crystal; symmetry; method; result
Nb₁₂Ge₃As; No. 47; r²SCAN; "shortest Nb–Nb bond length 2.54 angstrom; distance between the nearest niobium and arsenic atoms 2.87 angstrom; distance between the nearest niobium and germanium atoms 2.87 angstrom"
Bi₄Pd₃; No. 12; r²SCAN; distance between the nearest palladium and bismuth atoms 2.81 angstrom
Nd₂NF₃; No. 12; r²SCAN; "distance between the nearest neodymium and nitrogen atoms 2.33 angstrom; distance between the nearest neodymium and fluorine atoms 2.38 angstrom"
La4GaAsSe2; P2/m; r²SCAN+rVV10; "distance between the nearest lanthanum and arsenic atoms 3.04 angstrom; distance between the nearest lanthanum and gallium atoms 3.06 angstrom; distance between the nearest lanthanum and selenium atoms 3.09 angstrom"
CaC2-type lutetium dicarbide; -; r²SCAN; "shortest C–C bond length 1.30 angstrom; distance between the nearest lutetium and carbon atoms 2.36 angstrom"
LaHgTc2O8; P-3m1; r²SCAN+rVV10; "distance between the nearest technetium and oxygen atoms 1.70 angstrom; distance between the nearest lanthanum and oxygen atoms 2.40 angstrom; distance between the nearest mercury and oxygen atoms 3.11 angstrom"
Mn₃MgTe₄; No. 115; r²SCAN+rVV10; "distance between the nearest manganese and tellurium atoms 2.72 angstrom; distance between the nearest magnesium and tellurium atoms 2.78 angstrom"
Sn₂Au₉Sr₃; No. 71; r²SCAN; "shortest Au–Au bond length 2.72 angstrom; distance between the nearest gold and tin atoms 2.80 angstrom; distance between the nearest strontium and gold atoms 3.27 angstrom"
Ca₂Sr₃Ba₄; No. 12; r²SCAN; "distance between the nearest barium and calcium atoms 4.18 angstrom; distance between the nearest strontium and calcium atoms 4.19 angstrom; shortest Sr–Sr bond length 4.24 angstrom; distance between the nearest barium and strontium atoms 4.31 angstrom"
ZnIrSc₂; No. 123; r²SCAN; "distance between the nearest scandium and iridium atoms 2.79 angstrom; distance between the nearest scandium and zinc atoms 2.88 angstrom"
Pd₃NiTi₃As₄; No. 6; r²SCAN; "distance between the nearest nickel and arsenic atoms 2.35 angstrom; distance between the nearest palladium and arsenic atoms 2.44 angstrom; distance between the nearest titanium and arsenic atoms 2.48 angstrom"
Zn₂IrCa₆; No. 14; r²SCAN; "distance between the nearest calcium and iridium atoms 2.74 angstrom; distance between the nearest calcium and zinc atoms 3.13 angstrom"
CsCoPuSe3; Cmcm; r²SCAN+rVV10; "distance between the nearest cobalt and selenium atoms 2.41 angstrom; distance between the nearest plutonium and selenium atoms 2.85 angstrom; distance between the nearest cesium and selenium atoms 3.58 angstrom"
C₂₆H₄₂N₄; No. 2; r²SCAN+rVV10; "distance between the nearest carbon and hydrogen atoms 1.08 angstrom; shortest C–C bond length 1.39 angstrom; distance between the nearest carbon and nitrogen atoms 1.42 angstrom"
Bi₂RhTi₄; No. 140; r²SCAN; "shortest Rh–Rh bond length 2.52 angstrom; distance between the nearest titanium and rhodium atoms 2.63 angstrom; distance between the nearest titanium and bismuth atoms 2.93 angstrom"
NaCrF6; P-1; r²SCAN+U; "distance between the nearest chromium and fluorine atoms 1.76 angstrom; distance between the nearest sodium and fluorine atoms 2.27 angstrom"
SnLiNaSe₂; No. 12; r²SCAN+rVV10; "distance between the nearest lithium and selenium atoms 2.49 angstrom; distance between the nearest tin and selenium atoms 2.69 angstrom; distance between the nearest sodium and selenium atoms 2.85 angstrom"
Al₂AuTa; No. 123; r²SCAN; "distance between the nearest gold and aluminum atoms 2.79 angstrom; distance between the nearest tantalum and aluminum atoms 2.79 angstrom"
NbNiP8; P-31c; r²SCAN; "shortest P–P bond length 2.23 angstrom; distance between the nearest nickel and phosphorus atoms 2.31 angstrom; distance between the nearest niobium and phosphorus atoms 2.59 angstrom"
Ca₃Ge₂N₂; No. 11; r²SCAN; "distance between the nearest germanium and nitrogen atoms 1.88 angstrom; distance between the nearest calcium and nitrogen atoms 2.33 angstrom; shortest Ge–Ge bond length 2.39 angstrom"
Na2PaUS6; P21/c; r²SCAN; "distance between the nearest uranium and sulfur atoms 2.61 angstrom; distance between the nearest protactinium and sulfur atoms 2.63 angstrom; distance between the nearest sodium and sulfur atoms 2.89 angstrom"
Sn₂CuPd₄Sr; No. 166; r²SCAN; "distance between the nearest palladium and copper atoms 2.51 angstrom; distance between the nearest palladium and tin atoms 2.65 angstrom; distance between the nearest strontium and palladium atoms 3.27 angstrom"
K₇O₂I₂Br; No. 139; r²SCAN+rVV10; "distance between the nearest potassium and oxygen atoms 2.55 angstrom; distance between the nearest potassium and iodine atoms 3.55 angstrom; distance between the nearest potassium and bromine atoms 3.61 angstrom"
Sn₃Au₂Ca₃; No. 63; r²SCAN; "distance between the nearest gold and tin atoms 2.74 angstrom; distance between the nearest calcium and gold atoms 3.24 angstrom; distance between the nearest calcium and tin atoms 3.27 angstrom"